Simulation summary

We ran a collision-limit estimate on PBE0-D3(BJ) on the gas-phase reaction TeMe(NH2) → TeMe + NH2 (remark: not checked against measurements; spin-orbit coupling is treated only roughly) and found that its upper-bound log10 k(p→∞) at 200 °C, with k in s⁻¹ is -6.0, its upper-bound log10 k(p→∞) at 300 °C, with k in s⁻¹ is -1.9 and its upper-bound log10 k(p→∞) at 400 °C, with k in s⁻¹ is 1.0.
We ran hybrid DFT (HSE06) on an antimony atom occupying a silicon lattice site (Sb_Si) in hexagonal molybdenum disilicide (remark: a further charge may be stable; this method missed its lab check) and found that its highest thermodynamically stable charge state is 1 e and its minimum stable charge q_min is 0.00 e.
When SiH on Mo(321) (in-plane cell area 1.11 nm²) is calculated with rev-vdW-DF2, the WF at 0.9 per nm² is 4.49 eV, the Δq_Bader per adsorbate (mean, negative for electron gain) at 0.9 nm⁻² is -0.51 e, the WF at 3.6 per nm² is 4.66 eV, the Δq_Bader per adsorbate (mean, negative for electron gain) at 3.6 nm⁻² is -0.36 e, the WF at 5.4 per nm² is 4.76 eV and the Δq_Bader per adsorbate (mean, negative for electron gain) at 5.4 nm⁻² is -0.31 e.
We ran DFT (PBEsol) on Rh-Si divacancy in RhSi in Pnma (remark: not checked against measurements) and found that its E_b (isolated defects minus complex) for Si vacancy and Rh vacancy is 0.82 eV.
We ran transition-state theory with Eckart tunneling on ωB97M-V//ωB97X-D3(BJ) on gas-phase Si2H6 activation by Rh(CH2CHCH2)(CO)2 through oxidative addition to yield Rh(CH2CHCH2)(SiH3)2(CO)2 (remark: this method missed its lab check on rates; may be far slower at low pressure) and found that its common logarithm of the limiting high-pressure reaction probability per collision at 100 °C is -9.9, its common logarithm of the limiting high-pressure reaction probability per collision at 200 °C is -9.0, its common logarithm of the limiting high-pressure reaction probability per collision at 300 °C is -8.4 and its common logarithm of the limiting high-pressure reaction probability per collision at 400 °C is -7.9.
We ran HSE06 on r2SCAN geometries on an O atom (bonded to 2 Ga and 1 Zn; 3.57 Å from the defect) at an O vacancy (charge +2; the missing O was bonded to 1 In and 2 Zn; nearest metals Zn at 1.9 Å, Zn at 2.3 Å, In at 2.4 Å, Zn at 3.3 Å and In at 3.3 Å) in a-InGaZnO4 cooled at a rate of 270 × 10¹² K/s (remark: such values missed their lab check; a learned potential made the glass) and found that its NQCC C_Q for ¹⁷O is 4.94 MHz.
We ran ωB97X-D3(BJ) on gaseous ZrCl3(SMe)⁺ (doublet, cation of: trichloro(methanethiolato)zirconium) and found that its zero-point energy correction is 1.142 eV.
We ran ωB97M-V//ωB97X-D3(BJ) on gaseous Ru(NH2)2 (name: diamidoruthenium) (remark: not checked against measurements; a ground state's spin is unsure; a structure keeps a stray imaginary mode) and found that its adiabatic electron affinity is 1.19 eV.
When a Hf atom (bonded to 4 Cl, and to 2 O of the surface) of intact adsorbed HfCl4 on monoclinic HfO2(-111) hydroxylated to 2.3 bridged and 2.3 terminal OH groups/nm² (adsorption density 0.76 nm⁻²) is calculated with PBEsol ΔSCF on r2SCAN+rVV10 geometries (remark: its lab check passed, but had no case like this; partly dissociated, with a bond stretched by over 18%; at best metastable, as a reacted form is lower; a bond of the surface opens; less sure for a transition metal in a compound), the ΔE_B(Hf 4f7/2) relative to the substrate line is 0.62 eV.
We ran HSE06-D3(BJ)//r2SCAN+rVV10 with a ωB97M-V cluster correction on the reaction H* + H* → H2(g) (recombinative desorption) at the two atoms of one dimer (Ge-H and Ge-H) on fully strained Si0.5Ge0.5(001)-(2×1) on the Si lattice, H-covered, in-plane strain −2.0% (A = 2.36 nm² per surface cell) (remark: r2SCAN+rVV10 missed its lab check on barriers; a higher saddle may lie on the way; one random arrangement of the alloy; other bonds change too; the surface rearranged as it relaxed) and found that its activation energy E_a is 2.50 eV and its barrier for the back reaction of the adsorbed products is 1.07 eV.
When SiMe3(NMe2) adsorbed on a free monolayer of h-BN (molecular adsorbate, areal density 0.74 nm⁻²) is calculated with ωB97M-V//r2SCAN+rVV10 (remark: not checked against measurements), the E_ads (negative for stable adsorption) is -0.60 eV.
We ran PBEsol on rescaled r2SCAN geometries on the Ru_Al-N_i pair in Al (aluminum) in No. 225 (supercell of 108 sites, d_pair = 2.13 Å, no host neighbors in common, CN(N–Al) = 3) (remark: not checked against measurements; takes r2SCAN's k-mesh correction, which is too large for this functional) and found that its E_b (positive if bound) is -0.737 eV.
When a Zn atom (bonded to 5 O; 3.87 Å from the defect) at interstitial H (charge -1; as a hydroxyl; nearest metals In at 2.6 Å, In at 2.6 Å, Ga at 2.7 Å, Zn at 2.8 Å and In at 3.1 Å) in amorphous phase of In-Ga-Zn-O with 3:1:2 cation stoichiometry is calculated with DFT (r2SCAN) (remark: such values missed their lab check; a learned potential made the glass; it may ionize in a larger cell; metals trap two of the electrons, and in HSE06 such forms are almost never as stable as charge +1), the ⁶⁷Zn quadrupolar coupling constant C_Q is 26.8 MHz and the quadrupolar asymmetry is 0.23.
We ran PBE0-D3(BJ)/SMD//B3LYP-D4 with 12 explicit outer waters on the reaction [Ni(H2O)6]²⁺ + C5H10NO2S⁻ ⇌ [Ni(C5H10NO2S)(H2O)3]⁺ + 3 H2O in aqueous solution (ligand, in any protonation state: L-methioninate) (remark: the same calculation in ωB97M-V/SMD missed its lab check; the method's mean absolute error on like measurements is 2.2 log units) and found that its log K for binding at 25 °C is 12.5.
When a hafnium atom occupying a scandium lattice site (Hf_Sc) in ordered Sc0.125Al0.875N in No. 8 (alloy with ordered site occupancies) is calculated with hybrid DFT (HSE06) (remark: this method missed its lab check on levels), the no-phonon line energy for hole trapping by the defect in charge state 0 is 4.91 eV, the structural relaxation energy after a defect of charge 0 captures a hole is 1.16 eV, the average vibrational quantum for hole capture by a center of charge 0 is 72 meV, the lower-bound estimate of the Huang–Rhys parameter S for hole trapping in charge state 0 is 16.1, the classical nonradiative hole-trapping barrier (defect charge 0 before capture) is 3.02 eV and the emission maximum assuming radiative hole capture by a center of charge 0 is 3.75 eV.
We ran r2SCAN+rVV10 on the reaction H(g) → H(surface) on silicon (111) surface, fully hydrogen-terminated with one H per top Si atom, after adsorbing 10.4 H per nm² (surface area of 1.15 nm² per cell) (remark: this method missed its lab check on metals; a rebuilt layer, which a real surface needn't reach) and found that its coverage-averaged reaction energy, 0 → this coverage is -2.23 eV.
When tBuCOOH adsorbed on bare α-MoO3(010) (molecular adsorbate, areal density 0.77 nm⁻²) is calculated with r2SCAN+rVV10, the d_min(H···O) of O-H···O hydrogen bonds, adsorbate H to acceptor is 1.90 Å, the largest change in d(C–O) from the free to the adsorbed molecule is -0.019 Å and the largest Δr(C–C) upon adsorption is 0.014 Å.
When a surface Si atom (bonded to 4 Ni and Si, and to S of the adsorbate; level with the adsorbate-free surface's top heavy atom) beside reacted MeSH (split into CH3S (on Si) and H (on Si)) on clean NiSi(010) (Pnma setting, b the shortest axis) (adsorption density 0.89 nm⁻²) is calculated with r2SCAN+rVV10 (remark: the thin slab distorts; the surface is metastable, as it has a lower form; other products may be lower), the shortest Si-Ni bond distance is 2.25 Å, the largest bond length d(Si–Ni) is 2.38 Å, the bond distance R(Si–Si) is 2.48 Å and the Si–S(ads) bond length is 2.29 Å.
When W-site Rh impurity at the screw dislocation (b = 1/2⟨111⟩) in W (tungsten) in No. 229 (b = 1/2⟨111⟩, ξ ∥ ⟨111⟩, defect repeated periodically every 8.2 Å along the line) is calculated with DFT (PBEsol), the nearest-neighbor distance of Rh in the bulk is 2.75 Å and the q_Löwdin(Rh), bulk is 0.24 e.
When the gas-phase reaction MoCl5 + Si(OH)2(OSiH3)2 → Mo(OSi(OH)(OSiH3)2)Cl4 + HCl (second reactant: a molecular model of a geminal silanol; surface modeled: silica) is calculated with ωB97X-D3(BJ), the length of the newly formed Mo–O bond in the first product is 1.76 Å, the BO_Mayer(Mo–O) of the new bond in product 1 is 1.18, the Hirshfeld charge of Mo in the first product is 0.74 e, the length of the newly formed H–Cl bond in the second product is 1.28 Å and the Mayer bond index for the H-Cl bond formed in the second product is 0.99.
We ran r2SCAN+rVV10 on polar orthorhombic (Pca21) ZrO2 with Bi on 12.5% of the cation sites and compensating vacancies on 3.12% of the O sites (stress-free, one quasi-random Zr28Bi4O62 cell) (remark: not checked against measurements) and found that its lattice constant a is 5.347 Å, its b lattice parameter is 5.113 Å and its lattice constant c is 5.136 Å.
When a Zn atom (with a share of the trapped electrons; neighbours O at 2.05, 2.07 and 2.21 Å; nearest metal Zn at 2.50 Å; 2.33 Å from the defect) at interstitial H (charge -1; as a hydroxyl; nearest metals Zn at 2.3 Å, Zn at 2.4 Å, Ga at 2.5 Å, Zn at 2.5 Å and Zn at 2.6 Å) in amorphous ternary oxide containing gallium and zinc in a mole ratio of 1 to 5 is calculated with DFT (r2SCAN) (remark: not checked against measurements; a learned potential made the glass; it may ionize in a larger cell; metals trap two of the electrons, and in HSE06 such forms are almost never as stable as charge +1; includes a lasting rearrangement of the glass; without the cell's charged background, about 0.2 eV higher per unit of positive charge; with the core hole its sign may differ), the Zn 1s XPS binding energy shift (initial-state approximation) referenced to the mean of all Zn sites in the defect-free film is 0.64 eV and the initial-state contribution to the Zn 1s binding energy shift, referenced to the same atom with no defect present is 0.67 eV.
When a loss peak (mostly the antisymmetric N-H stretch of weakly hydrogen-bonded NH2 bonded to Si) in the infrared difference spectrum (after less before, reacting groups only, field normal to the surface, 20 cm-1 line width) of the step N-H* + SiH2I2 → N-SiH2I* + HI on β-Si3N4(0001) with 6.0 NH2 and 6.0 NH per nm² (1.5 nm² cell) is calculated with r2SCAN+rVV10 (remark: such values missed their lab check in r2SCAN+rVV10; the product may have lower forms), the ω_harm is 3601 cm^-1.
We ran DFT (r2SCAN) on an In atom (neighbours O at 2.09, 2.16, 2.17, 2.24 and 2.33 Å; H at 1.88 Å; nearest metal Ga at 3.07 Å; 1.88 Å from the defect) at interstitial H (charge -1; as H on metal; nearest metals In at 1.9 Å, In at 1.9 Å, In at 2.9 Å, Zn at 3.3 Å and Ga at 3.4 Å) in amorphous phase of In-Ga-Zn-O with 2:1:1 cation stoichiometry (remark: not checked against measurements; a learned potential made the glass; usually not the lowest form at this charge; without the cell's charged background, about 0.2 eV higher per unit of positive charge; with the core hole its sign may differ) and found that its In 1s XPS binding energy shift (initial-state approximation) referenced to the mean of all In sites in the defect-free film is -0.08 eV and its initial-state contribution to the In 1s binding energy shift, referenced to the same atom with no defect present is -0.04 eV.